{"compound": "Ag3AlLa2", "space_group": "Cm, No. 8", "method": "DFT (PBEsol)", "bulk modulus K [GPa]": 69}
{"compound": "Al3Bi5Ga2", "space_group": "I-4m2, No. 119", "method": "DFT (PBEsol)", "bulk modulus K [GPa]": 43}
{"compound": "BrCl3CsOTa", "space_group": "P1, No. 1", "method": "PET-OMAD-S (machine-learned potential)", "bulk modulus K [GPa]": 12}
{"compound": "Mg3HfZr2Ni6", "space_group": "Immm", "method": "DFT (PBEsol)", "bulk modulus K [GPa]": 134}
{"compound": "V2Fe3Al", "space_group": "P4/mmm", "method": "DFT (PBEsol)", "bulk modulus K [GPa]": 229}
{"compound": "Sc2CoNi5B4", "space_group": "Cmmm", "method": "DFT (PBEsol)", "bulk modulus K [GPa]": 227}
{"compound": "In3Al3PAs5", "space_group": "P3m1", "method": "MACE-MPA-0 (machine-learned potential)", "bulk modulus K [GPa]": 64}
{"compound": "Al2CuMo", "space_group": "P4/mmm, No. 123", "method": "DFT (PBEsol)", "bulk modulus K [GPa]": 157}
{"compound": "NPtV3", "space_group": "Pmmm, No. 47", "method": "DFT (PBEsol)", "bulk modulus K [GPa]": 255}
{"compound": "Sr2CN2F2", "space_group": "P-3m1", "method": "SevenNet-l3i5 (machine-learned potential)", "bulk modulus K [GPa]": 59}
{"compound": "Nb7Ta", "space_group": "I4/mmm", "method": "PET-MAD-S 1.6 (machine-learned potential)", "bulk modulus K [GPa]": 108}
{"compound": "AgCaNaS4Sn", "space_group": "I-4, No. 82", "method": "MACE-MPA-0 (machine-learned potential)", "bulk modulus K [GPa]": 35}
{"compound": "Al2In6O", "space_group": "Fm-3m, No. 225", "method": "DFT (PBEsol)", "bulk modulus K [GPa]": 49}
{"compound": "Ir3Ni", "space_group": "Pm-3m, No. 221", "method": "DFT-LDA", "bulk modulus K [GPa]": 357}
{"compound": "Au2Cu2InSn", "space_group": "I4mm, No. 107", "method": "MACE-MPA-0 (machine-learned potential)", "bulk modulus K [GPa]": 80}
{"compound": "Al2As5B2In", "space_group": "Cm, No. 8", "method": "DFT (PBEsol)", "bulk modulus K [GPa]": 85}
{"compound": "YPdCu4", "space_group": "R3m", "method": "DFT (PBEsol)", "bulk modulus K [GPa]": 129}
{"compound": "Ca2MgBiAs", "space_group": "Cmc21", "method": "PET-OMat-S (machine-learned potential)", "bulk modulus K [GPa]": 37}
{"compound": "HfNiSc", "space_group": "P4/nmm, No. 129", "method": "PET-OMat-S (machine-learned potential)", "bulk modulus K [GPa]": 93}
{"compound": "KAuSe", "space_group": "Cmcm", "method": "DFT (PBEsol)", "bulk modulus K [GPa]": 15}
{"compound": "CGaLa3", "space_group": "Pm-3m, No. 221", "method": "hybrid DFT (HSE06)", "bulk modulus K [GPa]": 59}
{"compound": "Al5Zn", "space_group": "P-6m2", "method": "PET-MAD-S 1.6 (machine-learned potential)", "bulk modulus K [GPa]": 82}
{"compound": "Sc4As3Se", "space_group": "Cmmm", "method": "hybrid DFT (HSE06)", "bulk modulus K [GPa]": 93}
{"compound": "In3GaAl2Sb6", "space_group": "P3m1", "method": "PET-MAD-S 1.6+D3(BJ) (machine-learned potential)", "bulk modulus K [GPa]": 48}
{"compound": "SSe3Tl2Y2", "space_group": "P3m1, No. 156", "method": "PET-OMAD-S (machine-learned potential)", "bulk modulus K [GPa]": 44}
{"compound": "AgCuAu2", "space_group": "Pmm2", "method": "PET-OMAD-S (machine-learned potential)", "bulk modulus K [GPa]": 146}
{"compound": "BaCdPb", "space_group": "P63/mmc, No. 194", "method": "hybrid DFT (HSE06)", "bulk modulus K [GPa]": 28}
{"compound": "Ca4Ga2Ni3Pt", "space_group": "Cm, No. 8", "method": "DFT (PBEsol)", "bulk modulus K [GPa]": 71}
{"compound": "KNaLi2Se2", "space_group": "P4mm", "method": "DFT (PBEsol)", "bulk modulus K [GPa]": 28}
{"compound": "Hf2IrO8Ta", "space_group": "Cmm2, No. 35", "method": "DFT (PBEsol)", "bulk modulus K [GPa]": 242}
{"compound": "MoS2Se2V", "space_group": "P-6m2, No. 187", "method": "rVV10", "bulk modulus K [GPa]": 50}
{"compound": "Mg2S2SeTeZn2", "space_group": "Pm, No. 6", "method": "PET-OMat-S (machine-learned potential)", "bulk modulus K [GPa]": 51}